Calculated properties

Crystal  Space group  System  Method  Remark  Result
4H-SiC  P63mc  S on Si's site, on the quasi-cubic site of Si, net spin 0 μB at charge +2 and 1 μB at charge +1  DD-r2SCAN + one-dimensional multiphonon theory with HSE06 coupling  the same atoms are lower as another defect; the carrier changes its orbital on the way; from an extrapolated curve; such values missed their lab check badly, and real capture can be far faster  direct multiphonon capture cross-section at 300 K (electron capture at charge +2) 3.1e-14 cm²
non-crystalline In–Ga–Zn oxide with [In]:[Ga]:[Zn] = 2:2:1  -  O atom (bonded to 2 Ga and 1 Zn; 2.70 Å from the defect) at interstitial H (charge -1; as a hydroxyl; nearest metals Zn at 2.4 Å, Ga at 2.5 Å, In at 2.5 Å, In at 3.0 Å and Ga at 3.2 Å)  r²SCAN  such values missed their lab check; a learned potential made the glass; it may ionize in a larger cell; metals trap two of the electrons, and in HSE06 such forms are almost never as stable as charge +1  quadrupole coupling C_Q of ¹⁷O 4.88 MHz; field-gradient asymmetry η 0.16
Y-doped tetragonal (P42/nmc) ZrO$_2$ with Y on 6.25% of cation sites and compensating vacancies on 1.56% of O sites  -  epitaxially strained to the (001) plane of the polar phase at +2% biaxial strain, in its own lowest-energy orientation, single Zr$_{30}$Y$_2$O$_{63}$ SQS  r2SCAN+rVV10  this method missed its lab check; the tetragonal cell is distorted, and is tetragonal only on average  energy relative to the polar Pca21 film 9.7 meV per formula unit
bare (100) face of TiN  -  reaction [C2H5O]* + Ru(PhEt)(Et-chd) → [C2H5O]Ru(PhEt)* + Et-chd (Ru(PhEt)(Et-chd) = (1-ethyl-1,4-cyclohexadiene)(ethylbenzene)ruthenium) at a full inhibitor layer of ethanol (bound by EtOH → C2H5O* + ½ H2; 6.7 per nm²), 1.78 nm² supercell  optB88-vdW//r2SCAN+rVV10  not checked against measurements; from a constrained structure, not a true saddle  transition-state energy (relative to the separated reactants) 5.14 eV
substitutional Br impurity at a lattice site 2.5 Å beneath the (110) surface of Cu  -  -  r2SCAN+rVV10 on rescaled rev-vdW-DF2 geometries  the same calculation in rev-vdW-DF2 missed its lab check on pure metals  substitution energy (Br taken from gaseous HBr minus ½ H2, Cu returned to solid Cu) 2.48 eV; segregation energy (from the like site 3.7 Å deep, negative if this site is favored) -0.10 eV
(001)Si/SiO$_2$ structure  -  Si dangling bond (backed by three Si, a model of the Pb1 centre) with added OH (charge 0; 0.5 Å into the amorphous SiO2 from the interface; nearest its centre are O at 0.5 Å, H at 1.0 Å and Si at 1.3 Å) in a stack  PBEsol on HSE06 geometries  atoms' shifts narrowly missed their lab check; one small model of the interface  initial-state Si 2p binding-energy shift caused by the defect (one atom 1.3 Å from the defect's centre) 0.48 eV; initial-state O 1s binding-energy shift caused by the defect (one atom 2.7 Å from the defect's centre) 0.38 eV; initial-state Si 2p binding-energy shift caused by the defect (one atom 3.0 Å from the defect's centre) -0.02 eV; initial-state Si 2p binding-energy shift caused by the defect (one atom 3.1 Å from the defect's centre) -0.13 eV; initial-state Si 2p binding-energy shift caused by the defect (one atom 3.2 Å from the defect's centre) -0.10 eV; initial-state O 1s binding-energy shift caused by the defect (mean over 2 atoms 3.2 Å from the defect's centre) 0.09 eV
the gas-phase reaction CoCp(CO)2 + Si(NH2)4 → Co(NH2)(CO)2 + Si(NH2)3(cyclo[CHCHCHCHCH])  -  second reactant: a molecular model of an amino group; surface modeled: silicon nitride  PW6B95-D3(BJ)//ωB97X-D3(BJ)  not checked against measurements; the saddle lies below the separated products; another of the model's groups binds in the highest saddle, which may lie too low  activation enthalpy at 298 K (from separated reactants, singlet path) 165.1 kJ/mol
bare tungsten(110)  -  reaction HfCl4 → HfCl3* + Cl* at a full inhibitor layer of 1,3-dimethylimidazol-2-ylidene (bound by IMe → C5H7N2* + ½ H2; 3.4 per nm²), 1.48 nm² supercell  r2SCAN+rVV10  not checked against measurements; from a constrained structure, not a true saddle; the inhibitors move aside, over an unknown barrier; the top may be a constrained point on the way into the layer  transition-state energy (relative to the separated reactants) -0.23 eV; shift of the transition-state energy by the inhibitor (inhibited less uninhibited surface, each at its best site) 2.79 eV
the reaction CCHCHC* → 2 CHC* on Al/Ir-terminated IrAl(110)  -  -  optB88-vdW//rev-vdW-DF2  the same calculation in rev-vdW-DF2 missed its lab check  activation barrier from the adsorbed reactant 1.77 eV
amorphous SiO$_2$ containing one OH for every six silicon atoms (simulated as Si$_{36}$O$_{75}$H$_6$)  -  one He atom, at one cell's lowest site, centred 3.2 Å from the nearest atom of the undisturbed glass, closest contacts He to O 3.20 Å and He to O 3.21 Å  rev-vdW-DF2 on r2SCAN+rVV10 geometries  not checked against measurements; the glass is a bond-switching model  solution energy (from the free gas, negative if bound) -0.06 eV
amorphous Al$_2$O$_3$ bearing 7.2 OH per nm², with adsorbed NO  -  undissociated, 0.90 molecules/nm²  HSE06-D3//r2SCAN+rVV10  not checked against measurements; one small patch, and a learned potential made the glass; the surface is metastable, as it has a lower form  adsorption energy (negative if bound) -0.30 eV
non-crystalline In–Ga–Zn oxide with [In]:[Ga]:[Zn] = 1:1:4  -  Zn atom (bonded to 4 O at 1.89 to 2.02 Å), pristine, quenched model 4  HSE06 on r2SCAN geometries  such values missed their lab check; a learned potential made the glass  quadrupole coupling C_Q of ⁶⁷Zn -13.9 MHz